Al2Pt3Sr3 in Pnma, no. 62 by DFT (r2SCAN) -> aluminum electric field gradient (Vzz) 1.93 ×10²¹ V/m², ηQ(Al) 0.99, modulus of the aluminum nuclear quadrupole coupling e²Qq/h 6.83 MHz, max. NQR freq. (Al) 1.81 MHz
Ca3NiIn3Ge2 in P-62m by DFT (r2SCAN) -> Bader volume averaged over Ca sites 14.1 Å³, Bader volume averaged over Ni sites 20.3 Å³, Bader volume averaged over In sites 25.5 Å³, Bader volume averaged over Ge sites 31.0 Å³
IrLaNP in P4/nmm, no. 129 by DFT (r2SCAN) -> Fermi-level DOS including spin-orbit effects 0.21 per eV per atom, SOC-corrected cohesive energy 5.89 eV atom⁻¹
CaGa6 in P4/mmm, no. 123 by DFT (r2SCAN) -> free-carrier plasma energy without interband screening 5.43 eV, minimum principal-axis bare plasma energy ħω_p,min 3.12 eV, ħω of the lowest plasmon 13.62 eV, localized surface plasmon resonance quality factor −ε1/ε2 at 633 nm 0.03, solar absorptance at zero transmittance 37 %, light transmittance τv of a 10 nm layer 14 %
IrLa6Pd5 in Immm, no. 71 by DFT (r2SCAN) -> density of states at the Fermi level 0.70 per eV per atom
Ba2InZn3 in Fmmm, no. 69 by DFT (r2SCAN) -> 5p orbital population per In atom (occupied states) 3.5, occupied In 5p band center relative to the Fermi level -1.39 eV
Ca2PtZn2 in C2/c, no. 15 by DFT (r2SCAN) -> imaginary part of the interband dielectric function at 3 eV 6.4, imaginary part of the interband dielectric function at 5 eV 5.0
Fr2H6MnNa in P-3m1, no. 164 by hybrid DFT (HSE06) -> theoretical minimum direct band gap 2.49 eV, theoretical band gap with SOC 2.46 eV